{"formula": "hexagonal InHf4C2As", "sg": "P-6m2, No. 187", "xc": "PET-OMat-S (machine-learned potential)", "bulk modulus [GPa]": 142}
{"formula": "trigonal Hg3SiS2F6", "sg": "P-3m1, No. 164", "xc": "rev-vdW-DF2", "volume [Å³ per atom]": 17.7}